Compound & Symmetry & Case & Method & Remark & Result \\
\hline
La1 Zn2 & Imma & - & r²SCAN & - & mean on-site interatomic force constant (IFC) for La 70 N/m; mean on-site interatomic force constant (IFC) for Zn 62 N/m \\
Ca1 Cu1 Se3 Y1 & Cmcm & holes & r²SCAN+SOC & - & 600 K Seebeck coefficient when doped to 1e+18 carriers per cubic centimeter 617 μV/K; 600 K Seebeck coefficient when doped to 1e+19 carriers per cubic centimeter 420 μV/K; 600 K Seebeck coefficient when doped to 1e+20 carriers per cubic centimeter 237 μV/K; 600 K Seebeck coefficient when doped to 1e+21 carriers per cubic centimeter 94 μV/K \\
L12 NbRh$_3$ & - & - & r²SCAN & - & average linear TEC at T = 1000 K 8.6 10⁻⁶/K; average linear TEC at T = 1300 K 8.7 10⁻⁶/K \\
CsAgO & I4/mmm & - & r²SCAN+rVV10 & - & rms atomic displacement of cesium per Cartesian direction at 0 K 0.047 angstrom; rms atomic displacement of silver per Cartesian direction at 0 K 0.046 angstrom; rms atomic displacement of oxygen per Cartesian direction at 0 K 0.067 angstrom \\
Rh1 Te1 Y1 & F$\bar{4}$3m & - & r²SCAN & - & rms atomic displacement of yttrium per Cartesian direction at 0 K 0.037 angstrom; rms atomic displacement of rhodium per Cartesian direction at 0 K 0.039 angstrom; rms atomic displacement of tellurium per Cartesian direction at 0 K 0.034 angstrom \\
Fe1 Rb3 S3 & Cmce & temp. 300 K & r²SCAN+rVV10 & - & third-order anharmonic force in classically sampled thermal configurations as a percent of the harmonic force 24; four-phonon percentage of the total scattering rate of heat-carrying phonons 16; percent of lattice heat conduction due to interband phonon tunneling 29 \\
Ba3 Mg1 O9 Ru2 & P$\bar{3}$m1 & - & r²SCAN & - & Ba-projected mean phonon frequency 115 cm^-1; Mg-projected mean phonon frequency 290 cm^-1; Ru-projected mean phonon frequency 261 cm^-1; O-projected mean phonon frequency 398 cm^-1 \\
CdIn2Se4 & P-42m & at 300 K & r²SCAN+rVV10 & - & κ$_L$ along a in a single 100 nm grain 3.1 W m-1 K-1; lattice thermal conductivity along the b axis within a single 100 nm grain 3.1 W m-1 K-1; lattice thermal conductivity κ$_L$ of an individual 100 nm crystallite along the c axis 1.8 W m-1 K-1 \\
Al1 B1 Cu2 S4 & I$\bar{4}$ & - & r²SCAN & - & largest linear electro-optic coefficient 0.62 pm/V; largest EO figure of merit n³r 10.9 pm/V; max. EO figure of merit n³r/ε$_r$ (ε$_r$ parallel to the field) 1.28 pm/V \\
Ba4OF6 & P42/nmc & - & r²SCAN & - & energy above the ground-state hull 25 meV atom⁻¹; energy of cohesion 5.38 eV atom⁻¹; density 4.76 g cm⁻³ \\
Cu2 O3 & R$\bar{3}$c & - & r²SCAN and PBEsol+U & - & clamped-ion dielectric permittivity ε(∞) 49.5; lattice contribution to the static dielectric constant 5.56; refractive index 7.04; optical anisotropy Δn 0.437; reflectance R (hν < E$_g$) 0.564; electronic contribution to the polarizability 10.5 Å³ per formula unit \\
Co1 O3 Y1 & Pnma & electrons & HSE06+SOC & - & 900 K Seebeck coefficient when doped to 1e+18 carriers per cubic centimeter -802 μV/K; 900 K Seebeck coefficient when doped to 1e+19 carriers per cubic centimeter -603 μV/K; 900 K Seebeck coefficient when doped to 1e+20 carriers per cubic centimeter -406 μV/K; 900 K Seebeck coefficient when doped to 1e+21 carriers per cubic centimeter -213 μV/K \\
B2 In2 Mg1 O6 & P$\bar{1}$ & - & r²SCAN & - & u$_{rms}$(B) along a at 298 K 0.074 angstrom; root-mean-square displacement of boron atoms along b at 298 K 0.084 angstrom; r.m.s. amplitude of thermal vibration of B along the c-axis at T = 298 K 0.091 angstrom; u$_{rms}$(O) along a at 298 K 0.081 angstrom; root-mean-square displacement of oxygen atoms along b at 298 K 0.088 angstrom; r.m.s. amplitude of thermal vibration of O along the c-axis at T = 298 K 0.110 angstrom \\
As2 Ba1 Mg1 Sr1 & Cmc2$_1$ & - & r²SCAN+rVV10 and r²SCAN & signs depend on the cell's orientation & piezoelectric constant d15 -1.3 pC/N; piezoelectric constant d24 -21.3 pC/N; piezoelectric constant d31 -0.3 pC/N; piezoelectric constant d32 -9.1 pC/N; piezoelectric constant d33 7.6 pC/N \\
Ca3 Ga2 N4 & C2/c & temp. 300 K & r²SCAN & - & third-order anharmonic force in classically sampled thermal configurations as a percent of the harmonic force 16; four-phonon percentage of the total scattering rate of heat-carrying phonons 10; percent of lattice heat conduction due to interband phonon tunneling 11 \\
Ag1 C4 N3 & Ima2 & - & r²SCAN & - & powder d$_{eff}$ 1.07 pm/V; maximum second-order NLO coefficient d for co-polarized fundamental and SH waves 1.50 pm/V; Miller's ratio 0.079 pm/V \\